{"formula": "Hf6NiSb2", "sg": "P-62m", "case": "r2SCAN-optimized geometry", "xc": "LAK", "(ρ₀λ)_a, constant mean free path [×10⁻¹⁶ Ω m²]": 119, "product of bulk resistivity and electron mean free path for current along c, with constant mean free path [×10⁻¹⁶ Ω m²]": 6.90, "product of bulk resistivity and electron mean free path ρ_0λ (constant λ, conductivity averaged over directions) [×10⁻¹⁶ Ω m²]": 18.5}
{"formula": "Cu3Sn", "sg": "P63/mmc", "xc": "r2SCAN + SOC", "remark": "not checked against measurements", "(ρ₀λ)_a, constant mean free path [×10⁻¹⁶ Ω m²]": 10.0, "product of bulk resistivity and electron mean free path for current along c, with constant mean free path [×10⁻¹⁶ Ω m²]": 9.88, "direction-averaged ρ₀λ product (constant mean free path approximation) [×10⁻¹⁶ Ω m²]": 9.96}
{"formula": "ReSi", "sg": "P213", "case": "r2SCAN structure", "xc": "LAK", "resistivity–mean free path product, constant-λ approximation [×10⁻¹⁶ Ω m²]": 13.1}
{"formula": "LaIrP", "sg": "I41md", "case": "r2SCAN-optimized geometry", "xc": "HSE06", "(ρ₀λ)_a, constant mean free path [×10⁻¹⁶ Ω m²]": 17.3, "product of bulk resistivity and electron mean free path for current along c, with constant mean free path [×10⁻¹⁶ Ω m²]": 27.0, "product of bulk resistivity and electron mean free path ρ_0λ (constant λ, conductivity averaged over directions) [×10⁻¹⁶ Ω m²]": 19.6}
{"formula": "delta′-Ti2N", "case": "r2SCAN-optimized geometry", "xc": "PBEsol", "(ρ₀λ)_a, constant mean free path [×10⁻¹⁶ Ω m²]": 16.1, "product of bulk resistivity and electron mean free path for current along c, with constant mean free path [×10⁻¹⁶ Ω m²]": 25.6, "product of bulk resistivity and electron mean free path ρ_0λ (constant λ, conductivity averaged over directions) [×10⁻¹⁶ Ω m²]": 18.4}
{"formula": "Zr5InPb3", "sg": "P63/mcm", "case": "r2SCAN-optimized geometry", "xc": "LAK", "(ρ₀λ)_a, constant mean free path [×10⁻¹⁶ Ω m²]": 36.9, "product of bulk resistivity and electron mean free path for current along c, with constant mean free path [×10⁻¹⁶ Ω m²]": 14.8, "product of bulk resistivity and electron mean free path ρ_0λ (constant λ, conductivity averaged over directions) [×10⁻¹⁶ Ω m²]": 24.7}
{"formula": "NbPt3", "sg": "P21/m", "case": "r2SCAN-relaxed structure, a < b < c", "xc": "r²SCAN", "product of bulk resistivity and electron mean free path ρ_0λ (constant λ, conductivity averaged over directions) [×10⁻¹⁶ Ω m²]": 24.0}
{"formula": "CsCl-type LuPd", "sg": "Pm-3m", "xc": "r²SCAN", "remark": "not checked against measurements", "resistivity–mean free path product, constant-λ approximation [×10⁻¹⁶ Ω m²]": 8.41}
{"formula": "Nb3Al2C", "sg": "P4132", "case": "r2SCAN structure", "xc": "r²SCAN", "resistivity–mean free path product, constant-λ approximation [×10⁻¹⁶ Ω m²]": 35.0}
{"formula": "B19 AuCd", "sg": "Pmma", "xc": "r²SCAN", "remark": "not checked against measurements", "(ρ₀λ)_a, constant mean free path [×10⁻¹⁶ Ω m²]": 8.87, "product of bulk resistivity and electron mean free path for current along b, with constant mean free path [×10⁻¹⁶ Ω m²]": 9.47, "product of bulk resistivity and electron mean free path for current along c, with constant mean free path [×10⁻¹⁶ Ω m²]": 9.61, "direction-averaged ρ₀λ product (constant mean free path approximation) [×10⁻¹⁶ Ω m²]": 9.30}
{"formula": "NbRh3", "sg": "P63/mmc", "xc": "LAK", "remark": "not checked against measurements", "(ρ₀λ)_a, constant mean free path [×10⁻¹⁶ Ω m²]": 9.85, "product of bulk resistivity and electron mean free path for current along c, with constant mean free path [×10⁻¹⁶ Ω m²]": 8.06, "direction-averaged ρ₀λ product (constant mean free path approximation) [×10⁻¹⁶ Ω m²]": 9.17}
{"formula": "La2CuGe6", "sg": "Amm2", "case": "r2SCAN structure, axes b < a < c", "xc": "PBEsol", "(ρ₀λ)_a, constant mean free path [×10⁻¹⁶ Ω m²]": 21.6, "product of bulk resistivity and electron mean free path for current along b, with constant mean free path [×10⁻¹⁶ Ω m²]": 19.1, "product of bulk resistivity and electron mean free path for current along c, with constant mean free path [×10⁻¹⁶ Ω m²]": 49.9, "product of bulk resistivity and electron mean free path ρ_0λ (constant λ, conductivity averaged over directions) [×10⁻¹⁶ Ω m²]": 25.3}
{"formula": "C15 CaPt2", "sg": "Fd-3m", "case": "r2SCAN-optimized geometry", "xc": "r²SCAN", "resistivity–mean free path product, constant-λ approximation [×10⁻¹⁶ Ω m²]": 11.1}
{"formula": "Pt5AgSi", "sg": "P4/mmm", "case": "r2SCAN-optimized geometry", "xc": "r²SCAN", "(ρ₀λ)_a, constant mean free path [×10⁻¹⁶ Ω m²]": 8.49, "product of bulk resistivity and electron mean free path for current along c, with constant mean free path [×10⁻¹⁶ Ω m²]": 8.07, "product of bulk resistivity and electron mean free path ρ_0λ (constant λ, conductivity averaged over directions) [×10⁻¹⁶ Ω m²]": 8.34}
{"formula": "YPdSn", "sg": "Pnma", "case": "after r2SCAN structural relaxation, unit cell with b < a < c", "xc": "r2SCAN + SOC", "(ρ₀λ)_a, constant mean free path [×10⁻¹⁶ Ω m²]": 20.3, "product of bulk resistivity and electron mean free path for current along b, with constant mean free path [×10⁻¹⁶ Ω m²]": 14.5, "product of bulk resistivity and electron mean free path for current along c, with constant mean free path [×10⁻¹⁶ Ω m²]": 26.6, "product of bulk resistivity and electron mean free path ρ_0λ (constant λ, conductivity averaged over directions) [×10⁻¹⁶ Ω m²]": 19.3}
{"formula": "L12 ZrRh3", "sg": "Pm-3m", "case": "r2SCAN-optimized geometry", "xc": "r²SCAN", "resistivity–mean free path product, constant-λ approximation [×10⁻¹⁶ Ω m²]": 7.36}